Simulation summary

ordered LaAl1.5In0.5 (space group Pmm2, orthorhombic)
functional: PET-OMat-S (machine-learned potential)
formation energy: -0.5 eV/atom

Ti2CN (space group P3m1, trigonal)
functional: PBEsol
remark: doubtful: it includes the strain energy of another functional's geometry
formation energy: -1.4 eV/atom

ordered Mg0.25Cd0.75S0.5Se0.5 (space group Amm2, orthorhombic)
functional: LDA
formation energy: -0.8 eV/atom

Sr2AgGaO4 (space group P4/mmm, tetragonal)
functional: AM05
formation energy: -2.0 eV/atom